Q: What does the study of a defect (r²SCAN+rVV10, against HSE06's band edges) give for an interstitial Zn atom in Hg$_{3}$CdTe$_{4}$ in P$\bar{4}$3m, No. 215?
A: The defect's formation energy in mid-gap, under the growth that favours it is 0.83 eV and the interstitial's formation energy in mid-gap, from its element is 0.08 eV.

Task: estimate the the study of a defect (r²SCAN, against HSE06's band edges) result for a Rh dopant on a Si site in MgBeSi$_{2}$P$_{4}$ in I$\bar{4}$, No. 82.
Answer: defect's formation energy in mid-gap, under the growth that favours it 2.52 eV and defect's formation energy in mid-gap on its cheapest site, under the growth that favours it 2.52 eV

Q: What does the study of a defect (r²SCAN, against HSE06's band edges, with one trapped carrier's self-interaction removed) give for a Hg dopant on an Al site in Ga$_{2}$Al$_{4}$O$_{8}$(O$_{2}$) in Pnnm, No. 58?
A: The defect's formation energy in mid-gap, under the growth that favours it is 1.65 eV.

Q: What does the study of a defect (r²SCAN, against HSE06's band edges) give for interstitial Zn in Ca4Ta6O19 in I23?
A: The defect's formation energy in mid-gap, under the growth that favours it is -1.16 eV and the interstitial's formation energy in mid-gap, from its element is -1.16 eV.

Q: What does the study of a defect (r²SCAN, against HSE06's band edges) give for interstitial Cl in GaAlSbAs in R3m?
A: The defect's formation energy in mid-gap, under the growth that favours it is 2.93 eV and the interstitial's formation energy in mid-gap, from its element is 0.83 eV.

Q: What does the study of a defect (r²SCAN+rVV10, against HSE06's band edges) give for an Ag dopant on a Zn site in Mg$_{2}$CdZn$_{2}$Te$_{5}$ in I$\bar{4}$m2, No. 119?
A: The defect's formation energy in mid-gap, under the growth that favours it is 0.06 eV and the defect's formation energy in mid-gap on its cheapest site, under the growth that favours it is 0.06 eV.

Task: estimate the the study of a defect (r²SCAN+rVV10, against HSE06's band edges) result for Sb on S's site in cinnabar (HgS) in P3221.
Answer: defect's formation energy in mid-gap, under the growth that favours it 1.15 eV

Task: estimate the the study of a defect (r²SCAN, against HSE06's band edges) result for an interstitial Cl atom in MgTa$_{2}$N$_{4}$ in Cmcm, No. 63.
Answer: defect's formation energy in mid-gap, under the growth that favours it 6.45 eV and interstitial's formation energy in mid-gap, from its element 4.13 eV

Task: estimate the the study of a defect (r²SCAN, against HSE06's band edges) result for an interstitial Cu atom in Mg$_{2}$SnGeN$_{4}$ in Pmn2$_{1}$, No. 31.
Answer: defect's formation energy in mid-gap, under the growth that favours it 2.72 eV and interstitial's formation energy in mid-gap, from its element 2.72 eV

Task: estimate the the study of a defect (r²SCAN, against HSE06's band edges) result for a Sn dopant on a Se site in Bi$_{4}$O$_{4}$Se$_{3}$ in Amm2, No. 38.
Answer: defect's formation energy in mid-gap, under the growth that favours it 4.01 eV and defect's formation energy in mid-gap on its cheapest site, under the growth that favours it 3.92 eV

Task: estimate the the study of a defect (r²SCAN, against HSE06's band edges) result for an interstitial S atom in MgHgSi$_{2}$P$_{4}$ in I$\bar{4}$, No. 82.
Answer: defect's formation energy in mid-gap, under the growth that favours it 3.01 eV and interstitial's formation energy in mid-gap, from its element 1.33 eV

Task: estimate the the study of a defect (r²SCAN, against HSE06's band edges) result for a Cr dopant on a P site in beta-CdP$_{2}$.
Answer: defect's formation energy in mid-gap, under the growth that favours it 3.06 eV and defect's formation energy in mid-gap on its cheapest site, under the growth that favours it 3.06 eV

Q: What does the study of a defect (r²SCAN, against HSE06's band edges) give for an interstitial Li atom in A-type La$_{2}$O$_{3}$?
A: The defect's formation energy in mid-gap, under the growth that favours it is -0.09 eV and the interstitial's formation energy in mid-gap, from its element is -0.09 eV.

Q: What does the study of a defect (r²SCAN, against HSE06's band edges) give for an interstitial S atom in Cd$_{2}$Ge$_{2}$AsP$_{3}$ in C2, No. 5?
A: The defect's formation energy in mid-gap, under the growth that favours it is 2.32 eV and the interstitial's formation energy in mid-gap, from its element is 1.11 eV.

Task: estimate the the study of a defect (r²SCAN+rVV10, against HSE06's band edges) result for a Se interstitial in Sr$_{2}$Bi$_{2}$Se$_{5}$ in P$\bar{3}$m1, No. 164.
Answer: defect's formation energy in mid-gap, under the growth that favours it 1.49 eV and interstitial's formation energy in mid-gap, from its element 1.37 eV

Task: estimate the the study of a defect (r²SCAN, against HSE06's band edges) result for an interstitial C atom in In$_{3}$AlP$_{4}$ in P$\bar{4}$3m, No. 215.
Answer: defect's formation energy in mid-gap, under the growth that favours it 4.23 eV and interstitial's formation energy in mid-gap, from its element 4.23 eV

Task: estimate the the study of a defect (r²SCAN+rVV10, against HSE06's band edges) result for a S dopant on a Se site in AgMg$_{2}$InSe$_{4}$ in Cm, No. 8.
Answer: defect's formation energy in mid-gap, under the growth that favours it 0.14 eV

Q: What does the study of a defect (r²SCAN, against HSE06's band edges) give for a F dopant on an O site in sinoite (Si$_{2}$ON$_{2}$)?
A: The defect's formation energy in mid-gap, under the growth that favours it is 1.58 eV.

Q: What does the study of a defect (r²SCAN+rVV10, against HSE06's band edges, with one trapped carrier's self-interaction removed) give for a Si dopant on a Se site in MgZnSe$_{2}$ in Pmn2$_{1}$, No. 31?
A: The defect's formation energy in mid-gap, under the growth that favours it is 2.88 eV and the defect's formation energy in mid-gap on its cheapest site, under the growth that favours it is 2.88 eV.

Q: What does the study of a defect (r²SCAN+rVV10, against HSE06's band edges) give for an interstitial Li atom in In$_{4}$As$_{3}$P in Pmm2, No. 25?
A: The defect's formation energy in mid-gap, under the growth that favours it is -0.19 eV and the interstitial's formation energy in mid-gap, from its element is -1.12 eV.

Q: What does the study of a defect (r²SCAN, against HSE06's band edges) give for interstitial Co in ZnMoO4 in P-1?
A: The defect's formation energy in mid-gap, under the growth that favours it is 0.49 eV and the interstitial's formation energy in mid-gap, from its element is 0.10 eV.

Q: What does the study of a defect (r²SCAN, against HSE06's band edges) give for a S dopant on a N site in Th3P4-type Zr$_{3}$N$_{4}$?
A: The defect's formation energy in mid-gap, under the growth that favours it is 3.06 eV.

Task: estimate the the study of a defect (r²SCAN+rVV10, against HSE06's band edges) result for an interstitial S atom in TeSe in P1, No. 1.
Answer: defect's formation energy in mid-gap, under the growth that favours it 1.24 eV and interstitial's formation energy in mid-gap, from its element 1.24 eV

Task: estimate the the study of a defect (r²SCAN, against HSE06's band edges) result for a Ti dopant on a Zr site in Zr$_{3}$O$_{3}$N$_{2}$ in Cmcm, No. 63.
Answer: defect's formation energy in mid-gap, under the growth that favours it 1.13 eV